Calculated properties

At the DFT-r2SCAN level, LiMnGe (F-43m) shows a largest atomic magnetic moment of 4.05 Bohr magnetons, a Js of 0.87 T, a Fermi-level spin polarization magnitude of 100 % and an energy of the lowest non-ferromagnetic order relative to the ferromagnetic state of 185 meV per magnetic atom. According to r²SCAN+rVV10, Ba3CoO5 (barium cobalt oxide) (I4/mcm) has a largest atomic magnetic moment of 2.90 Bohr magnetons, a Js of 0.00 T and an energy of the lowest non-ferromagnetic order relative to the ferromagnetic state of -2 meV per magnetic atom. At the r²SCAN+U level, Cs3NiO2(O2) (P1) (remark: the magnetic order is undecided) shows a largest atomic magnetic moment of 0.75 Bohr magnetons, a Js of 0.06 T and an energy of the lowest non-ferromagnetic order relative to the ferromagnetic state of 0.0 meV per magnetic atom. According to DFT-r2SCAN, Rb2MnFeS4 (rubidium manganese iron sulfide) (C2) (remark: the magnetic order is undecided) has a largest atomic magnetic moment of 3.33 Bohr magnetons, a Js of 0.00 T, a Fermi-level spin polarization magnitude of 0.0 % and an energy of the lowest non-ferromagnetic order relative to the ferromagnetic state of -424 meV per magnetic atom. According to DFT-r2SCAN, LuUIr2 (Fm-3m) has a largest atomic magnetic moment of 2.11 Bohr magnetons, a Js of 0.33 T, a Fermi-level spin polarization magnitude of 51 % and an energy of the lowest non-ferromagnetic order relative to the ferromagnetic state of 5 meV per magnetic atom. According to DFT-r2SCAN, Ba2CaBiO6 (barium calcium bismuth oxide) (Fm-3m) has a largest atomic magnetic moment of 0.17 Bohr magnetons, a Js of 0.07 T, a Fermi-level spin polarization magnitude of 100 % and an energy of the lowest non-ferromagnetic order relative to the ferromagnetic state of 9 meV per magnetic atom. At the DFT-r2SCAN level, the Sr-Ir-Zn compound Sr2Ir2Zn (Immm) shows a largest atomic magnetic moment of 0.38 Bohr magnetons, a Js of 0.00 T, a Fermi-level spin polarization magnitude of 0.0 % and an energy of the lowest non-ferromagnetic order relative to the ferromagnetic state of -0.3 meV per magnetic atom. At the r²SCAN+U+rVV10 level, Ni(OH)3 (R3c) shows a largest atomic magnetic moment of 1.13 Bohr magnetons, a Js of 0.24 T, a Fermi-level spin polarization magnitude of 100 % and an energy of the lowest non-ferromagnetic order relative to the ferromagnetic state of 40 meV per magnetic atom. At the DFT-r2SCAN level, BaV2OF6 (Cc) shows a largest atomic magnetic moment of 1.79 Bohr magnetons, a Js of 0.35 T, a Fermi-level spin polarization magnitude of 100 % and an energy of the lowest non-ferromagnetic order relative to the ferromagnetic state of 4.3 meV per magnetic atom. At the DFT-r2SCAN level, GdCo2IrB2 (gadolinium cobalt iridium boride) (Cmmm) shows a largest atomic magnetic moment of 7.04 Bohr magnetons, a Js of 0.00 T, a Fermi-level spin polarization magnitude of 0.0 % and an energy of the lowest non-ferromagnetic order relative to the ferromagnetic state of -23 meV per magnetic atom. At the r²SCAN+U level, Ca7Mn3F20 (P21/c) (remark: the magnetic order is undecided) shows a largest atomic magnetic moment of 4.22 Bohr magnetons, a Js of 0.00 T and an energy of the lowest non-ferromagnetic order relative to the ferromagnetic state of -8 meV per magnetic atom. According to r²SCAN+U, rutile vanadium dioxide has a largest atomic magnetic moment of 0.85 Bohr magnetons, a Js of 0.40 T and an energy of the lowest non-ferromagnetic order relative to the ferromagnetic state of 6.2 meV per magnetic atom.